DFT results

AgInTe2 (space group I-42d), (100) surface; r2SCAN (remark: perhaps lowered by a distortion); surface energy 0.37 J/m2
orthorhombic ZrZnCs₂Se₄(011) surface (space group Fddd); r²SCAN+rVV10; surface energy 0.21 J/m2
trigonal Zn₂SrSb₂(10-13) surface (space group P-3m1); r²SCAN+rVV10; surface energy 0.61 J/m2
tetragonal Hg₂GeSiSb₄(121) surface (space group I-4); r²SCAN+rVV10; surface energy 0.54 J/m2
NiAs-type ScTe (space group P63/mmc), (10-12) surface; r²SCAN+rVV10; surface energy 0.89 J/m2
rhombohedral CuCo₃Sc₂(0001) surface (space group R-3m); r2SCAN; surface energy 1.77 J/m2
orthorhombic Ti₂ZrSb(111) surface (space group Cmcm); PBEsol; surface energy 1.78 J/m2
orthorhombic Zn₃Rb₂SiP₄(131) surface (space group C222); r²SCAN+rVV10 (remark: may be polar); surface energy 0.53 J/m2